Computed values

interstitial oxygen near the interfaces of a HfO2/SiO2 bilayer dielectric on Si(001), 0.6 Å into the Si from interface 1, the upper (001) face of Si against SiO2, bonded to 2 Si at charge 0; HSE06 (remark: one site in one model; the defect moves or rebonds away from this site); total spin magnetic moment (q = 0): 0.00 μ_B; closest-neighbor bond length of the O atom, to Si, charge state 0: 1.609 Å; IAO charge on the oxygen atom (q = 0): -0.91 e
oxygen vacancy with an added fluorine atom near the interface of orthorhombic Hf0.5Zr0.5O2(100) deposited on amorphous SiO2, 1.8 Å into the orthorhombic Hf0.5Zr0.5O2 from interface 1; HSE06 (remark: one site in one model); total spin magnetic moment (q = 0): 1 μ_B; closest-neighbor bond length of the F atom, to Hf, charge state 0: 2.101 Å; IAO charge on the fluorine atom (q = 0): -0.50 e; Hirshfeld spin on the main spin-bearing atom, Zr, q = 0: 0.62 μ_B
In_i point defect near the interface of a-Al2O3 on a-InGaZn4O7, 1.6 Å into the amorphous InGaZn4O7 from interface 2, bonded to 5 O at charge +3, bonded to 4 O + 1 Zn at charge +1; HSE06 (remark: one site in one model; the defect moves or rebonds away from this site); total spin magnetic moment (q = +1): 0.00 μ_B; closest-neighbor bond length of the In atom, to O, charge state +1: 2.119 Å; IAO charge on the indium atom (q = +1): 0.55 e
near-interfacial V_O defect with one Cl atom added, a-Al2O3 on a-SiO2, 0.6 Å into the amorphous Al2O3 from interface 1; HSE06 (remark: one site in one model); total spin magnetic moment (q = +1): 0.00 μ_B; closest-neighbor bond length of the Cl atom, to Si, charge state +1: 2.084 Å; IAO charge on the chlorine atom (q = +1): -0.08 e
H-decorated C_O defect in the near-interface region of a-Al2O3 on bixbyite In2O3(001), 0.4 Å into the amorphous Al2O3 from interface 1; HSE06 (remark: one site in one model; the passivant doesn't stay bonded at the defect; its depth differs with its charge); total spin magnetic moment (q = +6): 1 μ_B; Hirshfeld spin on the main spin-bearing atom, C, q = +6: 0.29 μ_B
an adatom of Sb on free-standing monolayer 1T-ZrS2; HSE06 (remark: such sites, shapes and spins missed their lab check); N_↑ − N_↓ (q = -1): 0.0 μ_B; shortest Sb–S bond length, charge state -1: 2.41 Å; Sb atom height h relative to the outer atomic plane of the sheet at charge -1: 1.31 Å; atomic charge of Sb by Bader partitioning, total charge -1: 0.14 e
interstitial O near the SiO2/GaN(1-100) interface, 0.7 Å into the amorphous SiO2 from interface 1, bonded to 2 Ga + 1 Si at charge +2, bonded to 1 Ga + 1 Si at charge -2; HSE06 (remark: one site in one model); total spin magnetic moment (q = 0): 0.00 μ_B; closest-neighbor bond length of the O atom, to N, charge state 0: 1.457 Å; IAO charge on the oxygen atom (q = 0): -0.56 e
Ga dangling bond (backed by three N) with added SH near the interface of HfO2 on GaN(0001), 0.7 Å into the GaN from interface 1, the Ga face, (0001), of GaN against HfO2; HSE06 (remark: one site in one model; the passivant also bonds to other atoms; its depth differs with its charge); total spin magnetic moment (q = +2): 0.00 μ_B
SiO2/Si0.5Ge0.5(001) strained to Si, Si dangling bond (backed by two Si and one Ge, a centre of the Pb family) with N in place of the Si near the interface, 0.9 Å into the Si0.5Ge0.5 from interface 1; HSE06 (remark: one site in one model); total spin magnetic moment (q = -1): 1 μ_B; closest-neighbor bond length of the N atom, to Si, charge state -1: 1.662 Å; IAO charge on the nitrogen atom (q = -1): -1.06 e; Hirshfeld spin on the main spin-bearing atom, Ge, q = -1: 0.31 μ_B
Si replacing one Sn atom in isolated 1L puckered SnSe; HSE06 (remark: such sites, shapes and spins missed their lab check); N_↑ − N_↓ (q = +2): 0.0 μ_B; shortest Si–Se bond length, charge state +2: 2.26 Å; atomic charge of Si by Bader partitioning, total charge +2: 2.21 e; N_↑ − N_↓ (q = +1): 1 μ_B; shortest Si–Se bond length, charge state +1: 2.28 Å; atomic charge of Si by Bader partitioning, total charge +1: 1.55 e
O on C's site with added H near the interface of nitrided SiO2 on the polar faces of 4H-SiC, 0.9 Å into the 4H-SiC from interface 1, the Si face, (0001), of 4H-SiC against nitrided SiO2; HSE06 (remark: one site in one model); total spin magnetic moment (q = +1): 0.00 μ_B
nitrogen on the oxygen site with added fluorine near the interface of a-SiO2 on a-InGaZnO4, 3.0 Å into the amorphous InGaZnO4 from interface 1; HSE06 (remark: one site in one model); total spin magnetic moment (q = 0): 0.00 μ_B
a Ga dangling bond (backed by two As and one O) with Zn in place of the Ga near the interface of Al2O3 on cation-terminated In0.5Ga0.5As(001), 0.4 Å into the In0.5Ga0.5As from interface 1, the upper cation-terminated (001) face of In0.5Ga0.5As against Al2O3; HSE06 (remark: one site in one model); total spin magnetic moment (q = 0): 0.00 μ_B; closest-neighbor bond length of the Zn atom, to O, charge state 0: 1.908 Å; IAO charge on the zinc atom (q = 0): 1.29 e